Simulation summary

crystal, space group, theory, theoretical E_gap [eV]
Ag8MgAl7O16, P-3m1, r2SCANh, 0.00
CdIn2F4, I4/mmm, DD-RSH-CAM with spin-orbit coupling, 1.29
Ba6Mg11F34, P-1, HSE06, 9.04
Ag2HgSnTe4, I-42m, HSE06, 0.29
KY(SeO4)2, I-4, HSE06, 5.73
Tl6CdBr8, Fm-3m, HSE06, 2.92
MgSeO4, Cmcm, an optimally tuned hybrid with spin-orbit coupling, 6.95
Th6MnHg2, P-62m, r2SCAN, 0.00
La2BiO2, I4/mmm, r2SCAN+rVV10, 0.00
Na3PtIn3O8, R-3m, G0W0 with spin-orbit coupling, 3.83
SrAl2Sb2O7, R32, r2SCAN+rVV10, 3.64
La4Bi2Te, I4/mmm, r2SCAN, 0.00